{"compound": "Fr2KH3", "space_group": "I4/mmm", "method": "PET-MAD-S 1.6 (machine-learned potential)", "bulk modulus B0 [GPa]": 13}
{"compound": "La2Ga2O2Se3S", "space_group": "Pmc2_1", "method": "DFT-HSE06", "bulk modulus B0 [GPa]": 74}
{"compound": "Na2ScSbS4", "space_group": "P2/m", "method": "DFT-PBEsol", "bulk modulus B0 [GPa]": 50}
{"compound": "HgZn5S4Te2", "space_group": "Cm", "method": "PET-MAD-S 1.6 (machine-learned potential)", "bulk modulus B0 [GPa]": 60}
{"compound": "Ge3C", "space_group": "P3m1", "method": "PET-MAD-S 1.6 (machine-learned potential)", "bulk modulus B0 [GPa]": 95}
{"compound": "ZrPtAg2", "space_group": "Cmcm", "method": "DFT-PBEsol", "bulk modulus B0 [GPa]": 138}
{"compound": "BaCaSi4", "space_group": "C2221", "method": "DFT-PBEsol", "bulk modulus B0 [GPa]": 62}
{"compound": "GaSc2Al2N5", "space_group": "C2", "method": "DFT-PBEsol", "bulk modulus B0 [GPa]": 173}
{"compound": "RuCuP", "space_group": "F-43m", "method": "DFT-PBEsol", "bulk modulus B0 [GPa]": 214}
{"compound": "Rb2SrCd2S4", "space_group": "C2/m", "method": "PET-OMAD-S (machine-learned potential)", "bulk modulus B0 [GPa]": 25}
{"compound": "Mo2NbRu2Cu", "space_group": "P4mm", "method": "DFT-PBEsol", "bulk modulus B0 [GPa]": 247}
{"compound": "GaAuO3", "space_group": "Cmmm", "method": "DFT-PBEsol", "bulk modulus B0 [GPa]": 169}
{"compound": "InHgF3", "space_group": "Pm-3m", "method": "PET-MAD-S 1.6 (machine-learned potential)", "bulk modulus B0 [GPa]": 61}
{"compound": "Sc4BS3", "space_group": "Cmmm", "method": "DFT-HSE06", "bulk modulus B0 [GPa]": 105}
{"compound": "WSiGe", "space_group": "P3_212", "method": "DFT-PBEsol", "bulk modulus B0 [GPa]": 211}
{"compound": "Cd2Sn2SeTe3", "space_group": "R3m", "method": "DFT-r2SCAN", "bulk modulus B0 [GPa]": 51}
{"compound": "ScAu4Zn3", "space_group": "P4/mmm", "method": "PET-OMAD-S (machine-learned potential)", "bulk modulus B0 [GPa]": 121}
{"compound": "FeGa2Se4", "space_group": "I-42m", "method": "DFT-r2SCAN", "bulk modulus B0 [GPa]": 44}
{"compound": "Sc4InN2S", "space_group": "P-6m2", "method": "DFT-PBEsol", "bulk modulus B0 [GPa]": 124}
{"compound": "YPtAl", "space_group": "P-62m", "method": "DFT-PBEsol", "bulk modulus B0 [GPa]": 120}
{"compound": "LaCrSi2", "space_group": "Cmcm", "method": "SevenNet-0 (machine-learned potential)", "remark": "not the ground state", "bulk modulus B0 [GPa]": 91}
{"compound": "Bi2O2Se", "space_group": "I4/mmm", "method": "DFT-r2SCAN", "bulk modulus B0 [GPa]": 87}
{"compound": "Cs4ZnSb2", "space_group": "R-3m", "method": "PBEsol+SOC", "bulk modulus B0 [GPa]": 11}
{"compound": "MgHgZn2S4", "space_group": "I-42m", "method": "PET-OMat-S+D3(BJ) (machine-learned potential)", "bulk modulus B0 [GPa]": 66}
{"compound": "K2BeO2", "space_group": "I4/mmm", "method": "DFT-PBEsol", "bulk modulus B0 [GPa]": 35}
{"compound": "CrNb", "space_group": "Pm-3m", "method": "DFT-r2SCAN", "bulk modulus B0 [GPa]": 218}
{"compound": "HgGa4Sb4S", "space_group": "R3m", "method": "DFT-r2SCAN", "bulk modulus B0 [GPa]": 53}
{"compound": "CoNiCu", "space_group": "I4mm", "method": "SevenNet-0 (machine-learned potential)", "bulk modulus B0 [GPa]": 201}
{"compound": "ScPt2Ni", "space_group": "P4/mmm", "method": "DFT-PBEsol", "bulk modulus B0 [GPa]": 206}
{"compound": "SrMg2Zn2Ga2", "space_group": "R-3m", "method": "DFT-PBEsol", "bulk modulus B0 [GPa]": 51}
{"compound": "Zr2N2Te", "space_group": "P6_3/mmc", "method": "DFT-HSE06", "bulk modulus B0 [GPa]": 146}
{"compound": "Hg6S2Te3Se", "space_group": "Cm", "method": "DFT-PBEsol", "bulk modulus B0 [GPa]": 47}